Calculated properties

Calculations on a (010) slab of Zn<sub>2</sub>CdMgO<sub>4</sub> (space group Amm2) (11.8 Å thick layer) with LDA yield a work function of 5.70 eV.